First-principles data

[r2SCAN+D3(BJ)] WSeTe in P63mc, neutral Te interstitial, 24-atom cell, from the pure elements (remark: doubtful: the cell, or its vacuum, may be too small for this result): ΔEf = 4.37 eV
[DFT (PBEsol)] Zr3CN2 in P-3m1: a-axis length = 3.251 Å, unit-cell parameter c = 15.88 Å
[DFT (PBEsol)] In5P4As in Cm, #8, neutral interstitial Cu (Cu_i), 30-atom simulation cell, with respect to the elemental phases (remark: doubtful): ΔEf = 1.28 eV
[optB88-vdW] W2Mo (001) in I4/mmm, #139, film 4.7 angstroms in thickness: E_vac − EF = 4.50 eV
[DFT-LDA] fcc ruthenium (111), film 13.2 angstroms in thickness: E_vac − EF = 5.34 eV [lab value: Ru (hexagonal close packed, P63/mmc): work function = 4.71 eV]
[PBE+D3(BJ)] CdI2-type nickel dioxide, nanosheet, thickness of 2 layers: cleaving energy = 0.34 J/m²
[DFT (PBEsol)] Ta2NbW3C5 in P1, #1: volume = 11.4 Å3/atom
[MACE-MPA-0 (machine-learned potential)] TiGeO4 (010) in Cmmm, #65, film 6.5 angstroms in thickness: surface energy per unit area = 0.58 J/m²
[r2SCAN meta-GGA] NbO2 (niobium dioxide) in C2/m, #12: a-axis length = 13.20 Å, length of lattice vector b = 3.867 Å, unit-cell parameter c = 6.838 Å, ρ = 5.111 g/cm³, average nearest-neighbor distance = 1.928 Å, conventional unit-cell parameter β = 111.5 deg [lab value: NbO2 (tetragonal, I41/a): density = 5.9 g/cm³ (theoretical density)]
[DFT (PBEsol)] Ti2BC (100) in P2_1/m, #11, film 13.1 angstroms in thickness: DOS near EF (about ±0.2 eV) = 0.290 states/eV per atom
[PBE+D3] In2S2Se in Cc, Br substituting for S (site 2 of 2), 12.5% Br (remark: doubtful): DOS near EF (about ±0.4 eV) = 0.179 states/eV per atom
[PBE+D3(BJ)] ReSSe in P-3m1, #164, nanosheet, thickness of 3 layers: cleaving energy = 0.70 J/m²
[DFT (PBEsol)] Mn3Pd2Au (010) in Cmmm, #65, film 18.1 angstroms in thickness: E_vac − EF = 4.43 eV
[DFT (PBEsol)] Ta2O5 (tantala) in Pmmn, #59, (010) slab, film 13.0 angstroms in thickness: average nearest-neighbor distance = 1.928 Å, slab thickness between the outermost nuclei = 11.01 Å, shortest interatomic distance = 1.880 Å
[HSE06@PBE] ZnSe (zinc selenide), (110)-oriented film, roughly 12 angstroms thick: calculated Eg = 2.74 eV
[r2SCAN meta-GGA] Ta2WNb2MoC3N3 in Cm, #8: ρ = 11.81 g/cm³, average nearest-neighbor distance = 2.185 Å, a-axis length = 5.158 Å, length of lattice vector b = 8.927 Å, unit-cell parameter c = 5.530 Å, conventional unit-cell parameter β = 90.01 deg
[DFT (PBEsol)] Hf2ZrTiO8 in Pm, #6, Ta incorporated on the Hf sublattice (Ta_Hf) (site 1 of 2), 1 in every 4 substituted: a-axis length = 5.698 Å, length of lattice vector b = 3.377 Å, unit-cell parameter c = 7.289 Å, average of the 7 shortest interatomic distances from the doping site = 2.068 Å, change in average atomic volume = -0.498 %
[GLLB-SC] SnSi2Ge3 (100) in I-4m2, #119, 4.1 Å film with H-terminated surfaces: calculated Eg = 2.22 eV
[MACE-MPA-0 (machine-learned potential)] anatase HfO2 in I41/amd, (001) surface, 13.1 Å film: surface energy per unit area = 1.23 J/m²
[DFT-LDA] Ga3N2As in Imm2, (100) surface, 3.4 Å film: calculated Eg = 2.45 eV
[PET-OMat-S (machine-learned potential)] Si4GeC3 in P-43m, #215, neutral Ge interstitial (Ge_i), 32-atom simulation cell, with respect to the elemental phases: ΔEf = 3.40 eV
[rVV10] α-tin monoxide, N incorporated on the O sublattice (N_O), 5% N-doped: DOS near EF (about ±0.4 eV) = 0.096 states/eV per atom
[RPBE] rutile (titanium dioxide), neutral Ti-site vacancy (V_Ti), O-rich case, periodic cell with 48 atoms (remark: doubtful: it includes the strain energy of another functional's geometry): ΔEf = 5.20 eV
[DFT (PBEsol)] MAX-phase Ti2AlN, In incorporated on the Al sublattice (In_Al), 1 in every 8 substituted: substitution energy = 0.38 eV